Simulation summary

r2SCAN run on triclinic Ba16Nb5N19 (P-1, triclinic) finished: rigidity modulus = 22.9 GPa, E = 61.2 GPa, Poisson's ratio σ = 0.33, density = 5.74 g/cm^3, bulk modulus (K) = 60.7 GPa, universal anisotropy index (5G_V/G_R + K_V/K_R − 6) = 0.85
r2SCAN run on tetragonal Ti4NbIr5 (P4/mmm, tetragonal) finished: rigidity modulus = 95.9 GPa, E = 255 GPa, Poisson's ratio σ = 0.33, density = 13.7 g/cm^3, bulk modulus (K) = 250 GPa, universal anisotropy index (5G_V/G_R + K_V/K_R − 6) = 0.31
r²SCAN+rVV10 run on As2Se2S (C2/m) finished: rigidity modulus = 9.7 GPa, E = 25.3 GPa, Poisson's ratio σ = 0.31, density = 4.75 g/cm^3, bulk modulus (K) = 17.1 GPa, universal anisotropy index (5G_V/G_R + K_V/K_R − 6) = 5.1
r2SCAN run on tetragonal ScMgCu4Ga2 (P4/mmm, tetragonal) finished: rigidity modulus = 39.0 GPa, E = 105 GPa, Poisson's ratio σ = 0.34, density = 6.79 g/cm^3, bulk modulus (K) = 111 GPa, universal anisotropy index (5G_V/G_R + K_V/K_R − 6) = 2.1
r2SCAN run on Sr2OsH6 (Fm-3m) finished: rigidity modulus = 34.4 GPa, E = 85.1 GPa, Poisson's ratio σ = 0.24, density = 5.58 g/cm^3, bulk modulus (K) = 54.2 GPa, universal anisotropy index (5G_V/G_R + K_V/K_R − 6) = 0.12
r²SCAN+rVV10 run on monoclinic Ba3OSeS (P21/m, monoclinic) finished: rigidity modulus = 15.5 GPa, E = 38.4 GPa, Poisson's ratio σ = 0.24, density = 4.43 g/cm^3, bulk modulus (K) = 22.2 GPa, universal anisotropy index (5G_V/G_R + K_V/K_R − 6) = 1.6
r2SCAN run on Ag8Zn2Al (C2/m) finished: rigidity modulus = 29.0 GPa, E = 79.9 GPa, Poisson's ratio σ = 0.37, density = 9.37 g/cm^3, bulk modulus (K) = 106 GPa, universal anisotropy index (5G_V/G_R + K_V/K_R − 6) = 3.0
r2SCAN run on tetragonal ZrMnAl5 (P4/mmm, tetragonal) finished: rigidity modulus = 68.4 GPa, E = 167 GPa, Poisson's ratio σ = 0.22, density = 3.98 g/cm^3, bulk modulus (K) = 99.5 GPa, universal anisotropy index (5G_V/G_R + K_V/K_R − 6) = 0.41
r2SCAN run on monoclinic Sr2Mg3Rh2 (C2/m, monoclinic) finished: rigidity modulus = 23.2 GPa, E = 59.7 GPa, Poisson's ratio σ = 0.29, density = 4.48 g/cm^3, bulk modulus (K) = 45.8 GPa, universal anisotropy index (5G_V/G_R + K_V/K_R − 6) = 0.75
r2SCAN run on orthorhombic Ta4Ga2C (Pbam, orthorhombic) finished: rigidity modulus = 119 GPa, E = 299 GPa, Poisson's ratio σ = 0.25, density = 13.2 g/cm^3, bulk modulus (K) = 201 GPa, universal anisotropy index (5G_V/G_R + K_V/K_R − 6) = 0.14
r2SCAN run on orthorhombic TaNb14Pt (Cmmm, orthorhombic) finished: rigidity modulus = 40.8 GPa, E = 114 GPa, Poisson's ratio σ = 0.40, density = 9.81 g/cm^3, bulk modulus (K) = 185 GPa, universal anisotropy index (5G_V/G_R + K_V/K_R − 6) = 0.89
r2SCAN run on tetragonal TbTi2Ga4 (I4/mmm, tetragonal) finished: rigidity modulus = 60.6 GPa, E = 152 GPa, Poisson's ratio σ = 0.25, density = 7.15 g/cm^3, bulk modulus (K) = 101 GPa, universal anisotropy index (5G_V/G_R + K_V/K_R − 6) = 0.48
r2SCAN run on cubic Y12Ni6Ge (Im-3, cubic) finished: rigidity modulus = 25.0 GPa, E = 65.8 GPa, Poisson's ratio σ = 0.32, density = 5.48 g/cm^3, bulk modulus (K) = 60.1 GPa, universal anisotropy index (5G_V/G_R + K_V/K_R − 6) = 0.01
r2SCAN run on monoclinic Ta6Nb3Mo (P21/m, monoclinic) finished: rigidity modulus = 57.3 GPa, E = 157 GPa, Poisson's ratio σ = 0.37, density = 13.6 g/cm^3, bulk modulus (K) = 199 GPa, universal anisotropy index (5G_V/G_R + K_V/K_R − 6) = 0.07
r²SCAN+U run on monoclinic BaMnFeF7 (C2/c, monoclinic) finished: rigidity modulus = 26.0 GPa, E = 69.1 GPa, Poisson's ratio σ = 0.33, density = 4.68 g/cm^3, bulk modulus (K) = 67.6 GPa, universal anisotropy index (5G_V/G_R + K_V/K_R − 6) = 0.52
r2SCAN run on tetragonal Mg5GaSn (P4/mmm, tetragonal) finished: rigidity modulus = 23.3 GPa, E = 60.0 GPa, Poisson's ratio σ = 0.29, density = 3.34 g/cm^3, bulk modulus (K) = 47.4 GPa, universal anisotropy index (5G_V/G_R + K_V/K_R − 6) = 0.32
r²SCAN+rVV10 run on NbTe2 (P63/mmc) finished: rigidity modulus = 22.7 GPa, E = 54.5 GPa, Poisson's ratio σ = 0.20, density = 7.07 g/cm^3, bulk modulus (K) = 23.2 GPa, universal anisotropy index (5G_V/G_R + K_V/K_R − 6) = 2.3; vs experimental value: NbTe2 (hexagonal): density 7.6 g/cm³ (298 K)
r2SCAN run on orthorhombic Ta2Nb3B6 (Cmmm, orthorhombic) finished: rigidity modulus = 222 GPa, E = 531 GPa, Poisson's ratio σ = 0.20, density = 9.92 g/cm^3, bulk modulus (K) = 291 GPa, universal anisotropy index (5G_V/G_R + K_V/K_R − 6) = 0.10
r²SCAN+rVV10 run on orthorhombic C12H12N4NiO4 (Fddd, orthorhombic) finished: rigidity modulus = 4.6 GPa, E = 12.8 GPa, Poisson's ratio σ = 0.41, density = 1.70 g/cm^3, bulk modulus (K) = 23.4 GPa, universal anisotropy index (5G_V/G_R + K_V/K_R − 6) = 11
r2SCAN run on triclinic Zr2ON2 (P1, triclinic) finished: rigidity modulus = 99.7 GPa, E = 259 GPa, Poisson's ratio σ = 0.30, density = 5.76 g/cm^3, bulk modulus (K) = 213 GPa, universal anisotropy index (5G_V/G_R + K_V/K_R − 6) = 0.03
r2SCAN run on tetragonal Ca2Pd2Cu4P5 (I4/mmm, tetragonal) finished: rigidity modulus = 56.1 GPa, E = 145 GPa, Poisson's ratio σ = 0.29, density = 5.80 g/cm^3, bulk modulus (K) = 114 GPa, universal anisotropy index (5G_V/G_R + K_V/K_R − 6) = 0.22
r²SCAN+rVV10 run on monoclinic NH4Li(H2PO4)2 (P21/c, monoclinic) finished: rigidity modulus = 16.2 GPa, E = 42.2 GPa, Poisson's ratio σ = 0.30, density = 2.06 g/cm^3, bulk modulus (K) = 35.5 GPa, universal anisotropy index (5G_V/G_R + K_V/K_R − 6) = 1.7
r²SCAN+rVV10 run on AgCd2InS4 (I-42m) finished: rigidity modulus = 14.8 GPa, E = 41.1 GPa, Poisson's ratio σ = 0.39, density = 4.85 g/cm^3, bulk modulus (K) = 62.6 GPa, universal anisotropy index (5G_V/G_R + K_V/K_R − 6) = 1.4
r2SCAN run on Bi6ZnO8(SO4)2 (C2) finished: rigidity modulus = 29.0 GPa, E = 73.6 GPa, Poisson's ratio σ = 0.27, density = 7.54 g/cm^3, bulk modulus (K) = 51.7 GPa, universal anisotropy index (5G_V/G_R + K_V/K_R − 6) = 0.48
r2SCAN run on monoclinic LaCoC (P21/c, monoclinic) finished: rigidity modulus = 44.0 GPa, E = 118 GPa, Poisson's ratio σ = 0.34, density = 7.46 g/cm^3, bulk modulus (K) = 111 GPa, universal anisotropy index (5G_V/G_R + K_V/K_R − 6) = 1.7
r2SCAN run on tetragonal Y4Mg3Ga (P4/mmm, tetragonal) finished: rigidity modulus = 30.1 GPa, E = 75.0 GPa, Poisson's ratio σ = 0.25, density = 3.93 g/cm^3, bulk modulus (K) = 49.1 GPa, universal anisotropy index (5G_V/G_R + K_V/K_R − 6) = 2.2
r2SCAN run on tetragonal manganese gallium sulfide (MnGa2S4) (I-42m, tetragonal) finished: rigidity modulus = 24.4 GPa, E = 62.5 GPa, Poisson's ratio σ = 0.28, density = 3.54 g/cm^3, bulk modulus (K) = 46.4 GPa, universal anisotropy index (5G_V/G_R + K_V/K_R − 6) = 1.6; vs experimental value: MnGa2S4 (α, C2/c): density 3.6 g/cm³ (X-ray density)
r2SCAN run on hexagonal MgRh3B2 (P6/mmm, hexagonal) finished: rigidity modulus = 104 GPa, E = 270 GPa, Poisson's ratio σ = 0.29, density = 7.86 g/cm^3, bulk modulus (K) = 217 GPa, universal anisotropy index (5G_V/G_R + K_V/K_R − 6) = 0.29
r²SCAN+rVV10 run on monoclinic Sn4AsTe2S (P2/m, monoclinic) finished: rigidity modulus = 26.3 GPa, E = 68.4 GPa, Poisson's ratio σ = 0.30, density = 6.36 g/cm^3, bulk modulus (K) = 56.4 GPa, universal anisotropy index (5G_V/G_R + K_V/K_R − 6) = 1.8
r2SCAN run on rhombohedral Sc4NiPd2Ag (R-3m, rhombohedral) finished: rigidity modulus = 36.4 GPa, E = 98.3 GPa, Poisson's ratio σ = 0.35, density = 6.51 g/cm^3, bulk modulus (K) = 110 GPa, universal anisotropy index (5G_V/G_R + K_V/K_R − 6) = 0.03
r²SCAN+rVV10 run on BaZnAs2 (I4/mmm) finished: rigidity modulus = 36.5 GPa, E = 89.9 GPa, Poisson's ratio σ = 0.23, density = 5.96 g/cm^3, bulk modulus (K) = 55.6 GPa, universal anisotropy index (5G_V/G_R + K_V/K_R − 6) = 0.12
r2SCAN run on tetragonal Y5Au4In (P4/mmm, tetragonal) finished: rigidity modulus = 32.8 GPa, E = 87.1 GPa, Poisson's ratio σ = 0.33, density = 9.41 g/cm^3, bulk modulus (K) = 85.3 GPa, universal anisotropy index (5G_V/G_R + K_V/K_R − 6) = 0.16